Relaxed structures from a DFT study of Ga on Hf's site next to Si on Hf's site in HfZrO4 (Pc)

They can include metastable forms and reference structures, such as a clean host or a free molecule. Learned potentials proposed many of the starting structures, and made any amorphous part.

A periodic cell (GaHf22O96SiZr24, charge -1), relaxed in HSE06:
144
Lattice="-5.2703 -10.0914 5.0721 -5.2277 5.0457 -10.1443 5.2845 -5.0457 -10.1443" pbc="T T T"
Zr -0.095 -1.26 -17.72
O -1.563 -5.079 -16.638
O -1.669 -0.424 -16.274
O -3.208 -2.734 -15.962
O -0.608 -2.577 -16.002
Si -1.963 -1.837 -15.402
Hf -2.417 -6.223 -15.216
Ga 0.433 -3.879 -15.038
O -1.074 -4.843 -14.07
O -3.737 -5.187 -13.947
O -3.904 -0.128 -13.918
O -1.866 -2.126 -13.769
O -1.052 0.298 -13.813
O -4.479 -7.883 -13.437
O -1.872 -7.223 -13.408
O -4.486 -2.864 -13.407
O 0.772 -2.83 -13.411
Zr -2.761 -8.894 -12.653
Zr -5.392 -6.258 -12.663
Zr -0.113 -6.197 -12.72
Zr -2.719 -3.827 -12.728
Zr -0.094 -1.14 -12.672
Zr -2.755 1.114 -12.741
Zr 2.524 -3.852 -12.644
O -1.391 -4.873 -11.472
O -4.134 -10.246 -11.36
O -1.426 -9.925 -11.38
O -4.011 -5.226 -11.421
O 1.236 -5.221 -11.401
O -4.001 -0.208 -11.382
O -1.41 0.157 -11.362
O 3.862 -4.852 -11.32
O -0.754 -2.248 -10.992
O -3.32 -7.884 -10.868
O -6.004 -7.381 -10.939
O -0.689 -7.237 -10.89
O -3.308 -2.85 -10.932
O 1.916 -2.83 -10.889
O -5.952 -2.215 -10.921
O -3.319 2.187 -10.905
Hf -2.42 -6.205 -10.167
Hf -5.049 -3.856 -10.152
Hf 0.21 -3.863 -10.157
Hf -5.034 1.172 -10.163
Hf -2.421 -11.287 -10.102
Hf 0.192 -8.902 -10.133
Hf 2.828 -6.249 -10.117
Hf -2.438 -1.18 -10.122
Hf -5.026 -8.887 -10.015
O -3.792 -5.214 -8.888
O 1.475 -5.231 -8.893
O -6.411 -4.876 -8.879
O -1.169 -4.859 -8.917
O -6.408 0.164 -8.926
O -3.742 -10.244 -8.839
O -1.138 -9.91 -8.843
O -3.79 -0.18 -8.84
O -1.155 0.151 -8.848
O 4.103 -4.861 -8.715
O 0.74 -7.905 -8.358
O 3.397 -7.287 -8.396
O -7.142 -7.231 -8.351
O -1.899 -7.232 -8.375
O -4.524 -2.842 -8.379
O 0.767 -2.842 -8.392
O -7.141 -2.221 -8.407
O -1.873 -2.21 -8.369
O -4.498 2.191 -8.392
O -1.879 -12.27 -8.327
O -4.467 -7.851 -8.328
Zr 2.506 -8.954 -7.659
Zr -0.126 -11.27 -7.568
Zr -2.721 -8.887 -7.562
Zr -5.416 -6.218 -7.588
Zr -0.151 -6.217 -7.624
Zr -2.786 -3.858 -7.608
Zr -8.016 -3.839 -7.593
Zr -5.403 -1.159 -7.562
Zr -0.126 -1.205 -7.581
Zr 2.446 -3.943 -7.496
Zr -2.789 1.18 -7.55
O 0.985 -5.024 -6.472
O -4.053 -10.265 -6.309
O 1.149 -10.167 -6.316
O -1.436 -9.926 -6.289
O -9.299 -5.22 -6.299
O -4.077 -5.214 -6.327
O -6.692 -4.885 -6.319
O -1.514 -4.902 -6.349
O -4.098 -0.127 -6.265
O -1.412 0.174 -6.304
O -0.718 -12.296 -5.779
O -3.349 -7.899 -5.791
O -5.967 -7.241 -5.78
O -0.709 -7.248 -5.825
O 1.917 -2.852 -5.78
O -8.638 -2.825 -5.825
O -3.366 -2.828 -5.819
O -5.994 -2.253 -5.816
O -0.733 -2.201 -5.815
O -3.31 2.216 -5.787
Hf -7.72 -6.252 -5.057
Hf -2.48 -6.218 -5.072
Hf -5.096 -3.88 -5.058
Hf -2.454 -1.181 -5.053
Hf 0.174 -13.972 -5.029
Hf -2.446 -11.294 -5.02
Hf -5.087 -8.919 -5.045
Hf 0.165 -8.876 -5.028
Hf 0.158 -3.884 -5.04
O -3.793 -10.248 -3.782
O -1.153 -9.925 -3.786
O -9.075 -5.235 -3.768
O -3.845 -5.24 -3.798
O -6.461 -4.865 -3.783
O -1.263 -4.85 -3.824
O -3.77 -0.166 -3.763
O -1.169 0.183 -3.766
O -1.92 -12.305 -3.252
O -4.539 -7.906 -3.254
O -7.171 -7.247 -3.258
O -1.89 -7.249 -3.306
O -4.536 -2.854 -3.287
O 0.736 -2.796 -3.284
O -1.916 -2.179 -3.264
Zr -0.126 -6.187 -2.586
Zr -2.768 -8.896 -2.51
Zr -5.422 -6.235 -2.518
Zr -2.794 -3.864 -2.538
Zr -0.137 -1.185 -2.508
O -4.052 -5.213 -1.262
O -1.396 -4.863 -1.293
O -4.049 -10.279 -1.237
O -1.415 -9.96 -1.244
O -3.352 -7.901 -0.737
O -5.963 -7.235 -0.71
O -3.346 -2.853 -0.729
O -0.716 -2.197 -0.733
Hf -2.469 -11.279 0.031
Hf -5.084 -8.915 0.024
Hf -2.425 -6.232 -0.019
O -3.809 -10.245 1.283
O -3.816 -5.252 1.26
O -4.56 -7.901 1.808

A periodic cell (GaHf22O96SiZr24, charge -1), relaxed in DD-r2SCAN (20.5% exact exchange):
144
Lattice="-5.2573 -10.0683 5.0593 -5.2122 5.0342 -10.1186 5.2723 -5.0342 -10.1186" pbc="T T T"
Zr -0.09 -1.258 -17.673
O -1.547 -5.059 -16.589
O -1.653 -0.416 -16.222
O -3.196 -2.721 -15.912
O -0.605 -2.569 -15.949
Si -1.956 -1.826 -15.355
Hf -2.408 -6.204 -15.177
Ga 0.431 -3.87 -14.998
O -1.074 -4.821 -14.035
O -3.731 -5.18 -13.911
O -3.89 -0.137 -13.891
O -1.051 0.303 -13.778
O -1.861 -2.111 -13.727
O -4.469 -7.872 -13.395
O -1.872 -7.193 -13.364
O -4.475 -2.865 -13.364
O 0.765 -2.833 -13.371
Zr -0.109 -6.18 -12.687
Zr -2.704 -3.818 -12.693
Zr -2.744 1.111 -12.71
Zr -2.749 -8.874 -12.62
Zr -5.371 -6.238 -12.634
Zr 2.52 -3.843 -12.613
Zr -0.091 -1.138 -12.639
O -3.989 -5.216 -11.39
O 1.244 -5.213 -11.37
O -1.376 -4.859 -11.438
O -3.981 -0.21 -11.354
O -4.111 -10.227 -11.329
O -1.412 -9.898 -11.349
O 3.862 -4.836 -11.291
O -1.396 0.161 -11.331
O -0.748 -2.241 -10.952
O -5.987 -7.364 -10.906
O -3.294 -2.844 -10.892
O 1.914 -2.824 -10.852
O -5.933 -2.206 -10.882
O -3.305 2.18 -10.865
O -3.308 -7.869 -10.828
O -0.682 -7.217 -10.85
Hf -2.415 -11.258 -10.076
Hf 0.193 -8.883 -10.105
Hf -2.412 -6.189 -10.138
Hf 2.823 -6.23 -10.09
Hf 0.213 -3.856 -10.128
Hf -5.033 -3.848 -10.126
Hf -2.429 -1.173 -10.095
Hf -5.019 1.168 -10.138
Hf -5.014 -8.872 -9.993
O -3.787 -5.209 -8.866
O 1.469 -5.223 -8.869
O -6.399 -4.858 -8.858
O -1.17 -4.839 -8.892
O -6.396 0.172 -8.903
O -3.738 -10.227 -8.818
O -1.141 -9.88 -8.823
O -3.785 -0.186 -8.819
O -1.158 0.16 -8.826
O 4.09 -4.842 -8.693
O 3.383 -7.258 -8.365
O 0.763 -2.842 -8.362
O -7.126 -2.205 -8.376
O -4.491 2.176 -8.362
O -1.88 -12.23 -8.296
O 0.732 -7.896 -8.326
O -4.461 -7.843 -8.301
O -7.128 -7.205 -8.321
O -1.9 -7.203 -8.342
O -4.517 -2.845 -8.347
O -1.873 -2.193 -8.337
Zr 2.503 -8.931 -7.637
Zr -5.397 -6.202 -7.569
Zr -0.146 -6.201 -7.601
Zr -7.992 -3.831 -7.574
Zr -2.775 -3.85 -7.588
Zr -0.122 -1.2 -7.56
Zr -0.122 -11.242 -7.548
Zr -2.713 -8.868 -7.543
Zr 2.447 -3.931 -7.47
Zr -5.386 -1.154 -7.542
Zr -2.78 1.176 -7.529
O 0.993 -5.016 -6.45
O -4.033 -10.243 -6.291
O 1.156 -10.145 -6.296
O -1.422 -9.897 -6.272
O -9.264 -5.21 -6.282
O -4.056 -5.204 -6.309
O -6.664 -4.869 -6.301
O -1.499 -4.885 -6.327
O -1.4 0.178 -6.285
O -4.082 -0.126 -6.246
O -0.712 -12.263 -5.752
O -3.337 -7.882 -5.765
O -5.947 -7.22 -5.752
O -0.705 -7.226 -5.797
O -8.611 -2.819 -5.8
O -3.354 -2.823 -5.791
O 1.913 -2.845 -5.751
O -5.974 -2.242 -5.788
O -0.728 -2.191 -5.787
O -3.303 2.206 -5.756
Hf -2.473 -6.2 -5.058
Hf 0.175 -13.94 -5.015
Hf -2.44 -11.264 -5.009
Hf -5.073 -8.9 -5.031
Hf 0.168 -8.855 -5.016
Hf -7.699 -6.234 -5.044
Hf -5.081 -3.872 -5.044
Hf 0.157 -3.878 -5.027
Hf -2.448 -1.174 -5.039
O -3.789 -10.23 -3.773
O -1.156 -9.892 -3.779
O -9.056 -5.229 -3.759
O -3.84 -5.233 -3.789
O -6.45 -4.846 -3.774
O -1.263 -4.832 -3.813
O -3.768 -0.167 -3.758
O -1.172 0.19 -3.758
O -1.892 -7.221 -3.287
O -4.531 -2.857 -3.267
O 0.724 -2.805 -3.262
O -1.921 -12.265 -3.236
O -4.533 -7.897 -3.235
O -7.159 -7.219 -3.238
O -1.919 -2.161 -3.245
Zr -0.123 -6.173 -2.579
Zr -2.758 -8.876 -2.503
Zr -5.406 -6.218 -2.511
Zr -2.784 -3.855 -2.529
Zr -0.135 -1.18 -2.5
O -4.033 -5.205 -1.255
O -1.384 -4.847 -1.287
O -4.029 -10.256 -1.232
O -1.401 -9.933 -1.239
O -3.34 -7.885 -0.722
O -5.947 -7.216 -0.696
O -3.334 -2.849 -0.713
O -0.71 -2.187 -0.718
Hf -2.462 -11.25 0.031
Hf -5.071 -8.896 0.024
Hf -2.42 -6.214 -0.017
O -3.807 -10.23 1.279
O -3.812 -5.246 1.258
O -4.555 -7.893 1.813
